Si3≡C• dangling bond near the SiO2/4H-SiC(11-20) interface, 0.9 Å on the 4H-SiC side of interface 1 / TASK (remark: one site in one model; one charge is only metastable; the same calculation in HSE06 failed its lab check) / Et − Ev (+1/0), 4H-SiC -0.39 eV